{"formula": "WMoS2Se2", "sg": "Pmn21", "case": "vanadium replacing W, 1 in 4", "xc": "mBEEF", "remark": "doubtful: it includes the strain energy of another functional's geometry", "substitutional energy [eV]": -0.26}
{"formula": "La3MoO6", "sg": "R-3", "case": "neutral H interstitial (H_i), 40-atom cell, from the pure elements", "xc": "r2SCAN+D3(BJ)", "remark": "not the ground state; doubtful: it includes the strain energy of another functional's geometry", "E_f [eV]": 0.21}
{"formula": "V3W5", "sg": "P4/mmm", "case": "neutral vacant vanadium site (Va_V) (site 1 of 2), 32-atom cell", "xc": "HSE06", "electronic density of states near the Fermi level (within about 0.4 eV) [states/eV per atom]": 0.554}
{"formula": "Li2Pb2S3", "sg": "C2/m", "xc": "PBEsol", "remark": "doubtful", "static dielectric constant ε0": 37.8}
{"formula": "YPt2Ga", "case": "(10-10) film, about 11 Å thick (on the ordered crystal's own axes), with Ni for the outermost Pt", "xc": "WC", "electronic density of states near the Fermi level (within about 0.2 eV) [states/eV per atom]": 0.581}
{"formula": "(001) TaNbGe surface", "sg": "Pnma", "case": "4.2 Å film", "xc": "r2SCAN+SOC", "WF [eV]": 4.47}
{"formula": "Rb3PoH", "sg": "R-3m", "case": "neutral Rb interstitial, 35-atom cell, from the pure elements", "xc": "PBEsol", "E_f [eV]": 1.97}
{"formula": "Mn5Al8", "sg": "R3m", "case": "Ni replacing Mn (Ni_Mn) (next to 8 Al and 4 Mn), 1 in 10", "xc": "optB88-vdW", "electronic density of states near the Fermi level (within about 0.4 eV) [states/eV per atom]": 0.655, "net spin magnetisation per cell [Bohr magnetons]": 0.022, "maximum site-projected spin moment [Bohr magnetons]": 0.011}
{"formula": "GaAl4N5", "sg": "I-4", "case": "(100) surface, 7.0 Å film", "xc": "HSE06", "ionization potential (IP) [eV]": 6.45}
{"formula": "(100) Ag2CdSiTe4 surface", "sg": "I-42m", "case": "6.3 Å film", "xc": "HSE06", "specific surface energy [J/m2]": 0.19}
{"formula": "Ga3BNAs3", "sg": "P1", "case": "neutral H interstitial (H_i), 32-atom cell", "xc": "r2SCAN", "largest displacement magnitude among host-lattice atoms [Å]": 0.637}
{"formula": "CuAu-type CuInS2", "case": "Ag replacing Cu (Ag_Cu), 12.5% Ag", "xc": "HSE06", "computed width of the largest electronic gap close to EF [eV]": 1.178, "computed HOMO-LUMO energy gap ΔEHL [eV]": 1.178, "experiment": "undoped CuInS2 (I-42d): band gap 1.53 eV (bulk)"}
{"formula": "(010) Ba2SiO4 surface", "sg": "P21/m", "case": "11.4 Å film", "xc": "HSE12s", "remark": "doubtful: it includes the strain energy of another functional's geometry", "specific surface energy [J/m2]": 0.57}
{"formula": "Cs4Au4I3Br9", "sg": "Amm2", "xc": "PBEsol", "volume per atom [Å³/atom]": 34.8}
{"formula": "PtCoGe", "sg": "P3m1", "xc": "PBEsol", "elastic stiffness c13 [GPa]": 151.6, "elastic stiffness c33 [GPa]": 135.8, "elastic stiffness c44 [GPa]": 49.50, "maximum site-projected spin moment [Bohr magnetons]": 0.185, "Poisson's ratio (Voigt–Reuss–Hill average)": 0.387, "longitudinal acoustic velocity (polycrystalline average) [km s⁻¹]": 4.033}
{"formula": "(100) Mg2Ru2P surface", "sg": "P4/mbm", "case": "9.0 Å film", "xc": "LDA", "remark": "doubtful: it includes the strain energy of another functional's geometry", "specific surface energy [J/m2]": 2.16}